{"formula": "cubic YZnPb", "sg": "#216", "xc": "PET-OMAD-S (machine-learned potential)", "bulk modulus [GPa]": 55}